Calculated properties

crystal, symmetry, system, theory, result
orthorhombic BaSn3S4, Cmmm, lattice fixed to that of BaPb3S4, HSEsol, calculated Eg 0.5 eV
cubic VGa4, Im-3m, lattice fixed to that of MnGa4, DFT (PBEsol), magnetization M 0.1 μ_B/atom
Na2ScAsSe2S2, P2/m, -, HSE06 hybrid DFT, mass density 3.733 g cm⁻³; average distance from each atom to its closest neighbor 2.694 Å; length of lattice vector a 6.658 Å; lattice parameter b 3.829 Å; unit-cell edge length c 7.112 Å; angle between the a and c axes of the conventional cell 107.9 deg
BiInS3, Cmc21, -, rev-vdW-DF2, median photon energy of the optical transitions 3.871 eV